Simulation summary

ωB97X-D3(BJ) gives the transition state of the gas-phase protolysis Ir(acac)(CO)2 + HBr → IrBr(CO)2 + Hacac (singlet path; Hacac: acetylacetone (enol), acac: acetylacetonate) an interatomic distance R(Ir-O) of the cleaving bond of 2.08 Å, an Ir–O Mayer BO (bond being broken) of 0.64, an interatomic distance R(H-Br) of the cleaving bond of 1.79 Å, a H–Br Mayer BO (bond being broken) of 0.44, a bond-forming Ir···Br distance of 2.93 Å and a BO_Mayer(Ir–Br) of the forming bond of 0.30.
ωB97X-D3(BJ) predicts that the reactant complex of the gas-phase protolysis Ir(hfac)(CO)2 + HCOOH → Ir(HCOO)(CO)2 + Hhfac (singlet; Hhfac: hexafluoroacetylacetone (enol), hfac: hexafluoroacetylacetonate) has an Ir–O separation for the bond that undergoes scission in the reaction of 2.07 Å, an Ir-O Mayer bond order (bond broken by the reaction) of 0.42, a H–O separation for the bond that undergoes scission in the reaction of 1.02 Å, a H-O Mayer bond order (bond broken by the reaction) of 0.85, a r_Ir–O (bond formed during the reaction) of 2.10 Å and a bond order (Mayer) of the Ir–O bond formed on going from reactants to products of 0.35.